First-principles data

Bi2O2Te (space group I4/mmm) by DFT-PBEsol -> density 9.65 g/cm³, energy above competing phases -42 meV/atom, states at Fermi level 0.04 per eV per atom
Mn2Al2Sb (space group C2/m) by DFT-r2SCAN -> density 5.43 g/cm³, energy above competing phases 274 meV/atom, cohesive energy 3.26 eV/atom, states at Fermi level 0.29 per eV per atom
BaPb2(SO4)3 (space group P1) by DFT-r2SCAN -> density 5.65 g/cm³, energy above competing phases 2 meV/atom, cohesive energy 4.69 eV/atom
PdSrF5 (space group C2/c) by r²SCAN+rVV10 -> density 5.24 g/cm³, energy above competing phases 29 meV/atom, cohesive energy 4.24 eV/atom
Sc10Ga3Sb3 (space group P-62m) by DFT-r2SCAN -> density 4.85 g/cm³, energy above competing phases -4 meV/atom, cohesive energy 4.33 eV/atom, states at Fermi level 0.56 per eV per atom
Pd2LaSi2 (space group I4/mmm) by DFT-r2SCAN -> density 7.40 g/cm³, energy above competing phases -44 meV/atom, cohesive energy 5.25 eV/atom, states at Fermi level 0.46 per eV per atom
K3Ir2Zn7 (space group I4/mmm) by r²SCAN+rVV10 -> density 5.17 g/cm³, energy above competing phases 191 meV/atom, cohesive energy 2.48 eV/atom, states at Fermi level 0.34 per eV per atom
YAgGa (space group C2/m) by DFT-r2SCAN -> density 7.02 g/cm³, energy above competing phases 29 meV/atom, cohesive energy 3.82 eV/atom, states at Fermi level 0.43 per eV per atom
MoGa16Si15O48 (space group P312) by DFT-r2SCAN -> density 4.30 g/cm³, energy above competing phases 93 meV/atom, cohesive energy 5.62 eV/atom
In3ZnCa4 (space group P4/mmm) by DFT-r2SCAN -> density 4.33 g/cm³, energy above competing phases 21 meV/atom, cohesive energy 2.62 eV/atom, states at Fermi level 0.42 per eV per atom
Ta2TlS4 (space group Imm2) by r²SCAN+rVV10 -> density 7.40 g/cm³, energy above competing phases -4 meV/atom, cohesive energy 5.63 eV/atom, states at Fermi level 0.31 per eV per atom
Nd2SiS5 (space group P21/c) by DFT-HSE06 -> density 4.40 g/cm³, energy above competing phases 14 meV/atom
ZrBiO4 (space group P2/c) by DFT-r2SCAN -> density 7.36 g/cm³, energy above competing phases 82 meV/atom, cohesive energy 5.56 eV/atom
alpha-Ti2Se by DFT-PBEsol -> density 6.14 g/cm³, energy above competing phases -32 meV/atom, states at Fermi level 0.71 per eV per atom
V2Mg3O8 (space group Cmce) by DFT-r2SCAN -> density 3.52 g/cm³, energy above competing phases -28 meV/atom, cohesive energy 5.70 eV/atom [measured: density = 3.473 g/cm³ (orthorhombic, calculated crystallographic density)]
Sc3Sb2Se (space group C2/m) by DFT-r2SCAN -> density 5.33 g/cm³, energy above competing phases 20 meV/atom, cohesive energy 4.63 eV/atom, states at Fermi level 0.36 per eV per atom
ZrLi2TeO6 (space group R3) by DFT-r2SCAN -> density 5.11 g/cm³, energy above competing phases -3 meV/atom, cohesive energy 5.11 eV/atom
InMgCuTe3 (space group Cm) by r²SCAN+rVV10 -> density 5.22 g/cm³, energy above competing phases 27 meV/atom, cohesive energy 3.22 eV/atom
MgPtIn (space group F-43m) by r²SCAN+rVV10 -> density 8.90 g/cm³, energy above competing phases 28 meV/atom, cohesive energy 4.17 eV/atom, states at Fermi level 0.42 per eV per atom
LaGdN2 (space group R-3m) by r²SCAN+rVV10 -> density 7.99 g/cm³, energy above competing phases 34 meV/atom, cohesive energy 6.21 eV/atom
CrFeY2O6 (space group P21/c) by r²SCAN+U -> density 5.70 g/cm³, energy above competing phases 6 meV/atom
SnTl2As2Se6 (space group P-3) by vdW-DF3-opt2 -> density 6.09 g/cm³, energy above competing phases 9 meV/atom
Ti2SiAsTe2 (space group P-4m2) by DFT-r2SCAN -> density 5.78 g/cm³, energy above competing phases 64 meV/atom, cohesive energy 4.28 eV/atom, states at Fermi level 0.33 per eV per atom
AuZr2 (space group I4/mmm) by DFT-r2SCAN -> density 9.93 g/cm³, energy above competing phases -2 meV/atom, cohesive energy 5.39 eV/atom, states at Fermi level 0.42 per eV per atom